Simulation summary

Calculations on TiTaCo3Cu (R3m, rhombohedral) with PBEsol yield a calculated band gap Eg of 0.00 eV.
Calculations on YInOTe2 (P4/nmm, tetragonal) (with the lattice vectors of YInOSe2) with HSE06 yield a calculated band gap Eg of 0.00 eV.
Calculations on TaNb4MoC3 (Cm, monoclinic) with r²SCAN yield a calculated band gap Eg of 0.00 eV.
Experiment gives PtS (P42/mmc) an optical gap of 0.8 eV (300 K, direct). Calculations on tetragonal platinous sulfide with HSE06 yield a calculated band gap Eg of 1.66 eV.